Q: What does r²SCAN give for the (100) face of Cu2 Sn1 Te3 (Imm2, no. 44) (8.6 Å film)?
A: The mean nearest-neighbour (NN) spacing is 2.569 angstrom, the film thickness t from the outermost nuclear positions is 6.990 angstrom and the shortest nearest-neighbor distance is 2.508 angstrom.

Task: estimate the HSE12s result for the neutral point defect B_i in Ir6 Mo1 Rh1 (P-6m2, no. 187) (24-atom cell).
Answer: density of states within about 0.4 eV of the Fermi energy 0.777 states/eV per atom

Q: What does r²SCAN give for the point defect O_F (6-fold site) in F4 K2 Zn1 (I4/mmm, no. 139) (1 in 20)?
A: The energy of substitution is 3.8 eV.

Task: estimate the SevenNet-l3i5 (machine-learned potential) result for the point defect Ga_Ge in Ge1 Sc2 Si1 V2 (P4mm, no. 99) (1 in 4).
Answer: energy of substitution 1.0 eV

Q: What does GGA-PBEsol give for the (10-11) surface of Ba4Zn2In (R-3m) (4.9 Å film)?
A: The surface energy per unit area is 0.4 J/m2.

Task: estimate the MACE-MPA-0 (machine-learned potential) result for Co4 Fe4 Mn2 Pd1 Pt1 (C2/m, no. 12).
Answer: elastic-constant Debye temperature TD 317.3 K

Q: What does EAM (force field) give for Ag3 Pt5 Ta1 (Imm2, no. 44)?
A: The Voigt–Reuss–Hill shear modulus is 42.33 GPa, the isotropic Young's modulus in the Voigt–Reuss–Hill (VRH) scheme is 118.9 GPa, the maximum zone-centre phonon frequency ω_max of the modelled cell is 190.8 cm-1, the Poisson's ratio from the Hill-averaged bulk and shear moduli is 0.404, the polycrystalline longitudinal sound velocity is 3.861 km s⁻¹ and the aggregate shear-wave velocity VS is 1.551 km s⁻¹.

Task: estimate the GGA-PBEsol result for Mg3 Ti1 Zn8 (P3m1, no. 156).
Answer: density of states within about 0.4 eV of the Fermi energy 0.523 states/eV per atom

Task: estimate the HSE06+D3 result for a sheet of Bi2In3SbTe9 (Cm) (1 layer).
Answer: mean nearest-neighbour (NN) spacing 2.930 angstrom, out-of-plane distance between the outermost atoms 7.212 angstrom, lattice parameter a 7.362 angstrom and unit-cell parameter b 12.85 angstrom

Q: What does GGA-PBEsol give for BaCuCoF6 (C2)?
A: The E_form is -2.3 eV atom⁻¹.

Q: What does r2SCAN+rVV10 give for the point defect Pd_Si in β-Sr2SiO4 (1 in 4) (remark: doubtful)?
A: The calculated largest energy gap near the Fermi level is 1.595 eV.

Task: estimate the r²SCAN result for the (10-10) face of Ge1 Mn1 Sc1 (P-62m, no. 189) (5.6 Å film) (remark: doubtful).
Answer: surface energy per unit area 1.7 J/m2

Q: What does r²SCAN give for Al3 Ga1 P2 Sb2 (Cm, no. 8)?
A: The volume per atom is 25 Å^3/atom.

Task: estimate the r²SCAN result for Cu3 Sn1 (P63/mmc, no. 194).
Answer: lattice parameter a 5.529 angstrom and c-axis length 4.257 angstrom

Task: estimate the HSE result for the point defect Ge_Si in O3 Si1 Sr1 (Pna21, no. 33) (1 in 8).
Answer: calculated largest energy gap near the Fermi level 5.912 eV and calculated occupied-unoccupied gap 5.912 eV

Q: What does vdW-DF give for Ga1 N2 Y1 (P3121, no. 152)?
A: The calculated band gap Eg is 3.1 eV.